Simulation summary

At the GGA-PBEsol level, the (10-10) surface of RhNiP [P-62m] (15.3 Å film) shows a work function φ of 5.02 eV.
At the r²SCAN level, neutral Ar in an interstitial position in Sn$_3$LaBa$_4$O$_{12}$ [Im$\bar{3}$m, no. 229] (40 atoms per supercell) shows a D(E) averaged from about 0.4 eV below to about 0.4 eV above E$_F$ of 0.541 states/eV per atom.
At the r²SCAN level, TiTe4 [P4/mcc] shows a lattice parameter a of 6.526 Å, a c of 7.109 Å, a ρ of 6.123 g/cm3, an average nearest-neighbor distance of 2.893 Å and a separation of the closest pair of atoms of 2.893 Å.
According to SevenNet-l3i5+D3(BJ) (machine-learned potential), Ge replacing Sn in strontium orthostannate [P4$_2$/ncm, no. 138] (1-in-4 replacement) has a substitution energy of -0.11 eV.
At the r²SCAN level, neutral antisite Ni on the Fe sublattice (next to 3 Co, 4 Fe, 3 Ni and 2 Pd) in Ni$_3$PdCo$_2$Fe$_6$ [P2/m, no. 10] (pure-element reservoirs, 24-atom supercell) (remark: doubtful: it includes the strain energy of another functional's geometry) shows a formation energy E$_f$ of -0.22 eV.
At the r2SCAN+SOC level, Sn$_6$CuAu$_5$ [P$\bar{3}$1m, no. 162] shows a D(E) averaged from about 0.4 eV below to about 0.4 eV above E$_F$ of 0.345 states/eV per atom.
At the vdW-DF3-opt2 level, neutral interstitial Hf in Ni$_2$HfSi$_3$ [C2/m, no. 12] (pure-element reservoirs, 48-atom supercell) (remark: doubtful: it includes the strain energy of another functional's geometry) shows a formation energy E$_f$ of 3.67 eV.
According to TM, a neutral vacant Pd site (9-fold site) in Al$_6$Pd$_4$Ca [P$\bar{6}$m2, no. 187] (33 atoms per supercell) has a D(E) averaged from about 0.4 eV below to about 0.4 eV above E$_F$ of 0.355 states/eV per atom.
At the r²SCAN level, the (110) surface of CaPdBi [F-43m] (4.7 Å film) shows a work function φ of 3.28 eV.
According to HSE06, HfY$_2$O$_5$ [C2/c, no. 15] has a lattice parameter a of 11.73 Å, a lattice parameter b of 5.489 Å and a c of 7.633 Å.
At the LDA level, a neutral La interstitial in La5Ag2In [I4/mcm] (32-atom cell, from the pure elements) (remark: doubtful: it includes the strain energy of another functional's geometry) shows a formation energy E$_f$ of 0.49 eV.
At the r2SCAN+SOC level, Y3Ag2Al [P-3m1] shows a calculated VBM–CBM gap of 0.00 eV.
According to BEEF-vdW, Ta substituting for Nb in NbWV2S8 [P3m1] (1 in 4) has a D(E) averaged from about 0.4 eV below to about 0.4 eV above E$_F$ of 0.385 states/eV per atom, a spin polarization near the Fermi level of -23.64 %, a total spin magnetic moment of the cell of 7.293 μ_B and a highest spin moment of any atom of 0.889 μ_B.
According to HSEsol, a sheet of Li2HfBr6 [P-31m] (1 layer) has a calculated VBM–CBM gap of 4.45 eV.
At the HSE06 level, W4Mn [I4/m] shows a net magnetization of 0.53 μB per atom.
According to GGA-PBEsol, vanadium replacing Mo (site 2 of 3) in Mo$_3$WS$_2$Se$_6$ [Pm, no. 6] (1-in-6 replacement) (remark: doubtful: it includes the strain energy of another functional's geometry) has a substitution energy of -0.02 eV.
At the MACE-MPA-0 (machine-learned potential) level, ordered Sn$_{0.2}$Ge$_{0.4}$Si$_{0.4}$ [C2/m, no. 12] (remark: without LO-TO splitting) shows a maximum zone-center phonon frequency (no LO-TO splitting) of 370 cm-1.
At the GGA-PBEsol level, PdLaMgSi$_2$(100) surface [I$\bar{4}$m2, no. 119] (d$_{slab}$ = 12.5 Å) shows a surface energy of 1.50 J/m².
According to GGA-PBEsol, Hf replacing Sc (8-fold site) in AgPdPt$_2$Sc$_4$ [R$\bar{3}$m, no. 166] (1-in-16 replacement) has a substitution energy of 0.56 eV.
At the mBEEF level, Nb replacing Mo in CuMo [P4/mmm, no. 123] (1-in-16 replacement) (remark: doubtful: it includes the strain energy of another functional's geometry) shows a substitution energy of -0.32 eV.
According to RS-DDH, neutral antisite B on the Al sublattice in AlBN$_2$ [R3m, no. 160] (52 atoms per supercell) has a calculated largest gap near E$_F$ of 4.913 eV and a calculated HOMO-LUMO energy gap ΔE$_{HL}$ of 4.913 eV.
According to SCAN, MgKSbCl$_6$ [P312, no. 149] has a cell volume per atom of 29.1 Å³/atom.
At the r²SCAN level, Zn replacing Ga in GaZr$_4$Ge$_7$ [C2, no. 5] (1-in-4 replacement) shows a substitution energy of 0.41 eV.
At the r2SCAN+rVV10 level, Sc$_3$Ge$_2$ [R$\bar{3}$, no. 148] shows a D(E) averaged from about 0.4 eV below to about 0.4 eV above E$_F$ of 0.640 states/eV per atom.
At the r²SCAN level, Zn$_5$Cu$_4$Ba$_2$(100) surface [C2/m, no. 12] (d$_{slab}$ = 5.1 Å) shows a surface energy of 0.72 J/m².
At the SOGGA11 level, Cd replacing In (next to 3 Bi, 6 In and 3 Sn) in BiSnIn$_3$ [C2/m, no. 12] (1-in-18 replacement) (remark: doubtful) shows a D(E) averaged from about 0.4 eV below to about 0.4 eV above E$_F$ of 0.462 states/eV per atom.
At the HSE06 level, NiNb$_4$As(101) surface [P4/mcc, no. 124] (d$_{slab}$ = 7.8 Å) (remark: doubtful: it includes the strain energy of another functional's geometry) shows a surface energy of 2.21 J/m².
At the PET-OMat-S (machine-learned potential) level, Y2CoInGa [Cm] (remark: doubtful: the cell and its end members may not have kept one structure) shows an alloy formation enthalpy from the C2/m parent compounds Y$_2$CoGa$_2$ and Y$_2$CoIn$_2$ of 27.35 meV/atom.
According to SevenNet-0 (machine-learned potential), Cr replacing Mo in MoNb$_4$Si$_3$ [C2/c, no. 15] (1-in-4 replacement) has a substitution energy of 0.38 eV.
According to r²SCAN, Au replacing Ni in hexagonal perovskite barium nickelate (1-in-6 replacement) has a lattice parameter a of 5.667 Å, a c of 4.910 Å, an average of the 6 shortest interatomic distances from the doping site of 2.010 Å and an atomic volume change ΔΩ/Ω$_0$ of 3.282 %.
According to GGA-PBEsol, Ag2InSe2S [Cc] has a θ$_D$ from the mean sound velocity of 154.2 K.
At the HSE06 level, AuSrSbSe$_3$(010) surface [P2$_1$/m, no. 11] (d$_{slab}$ = 6.0 Å) shows a calculated VBM–CBM gap of 1.40 eV.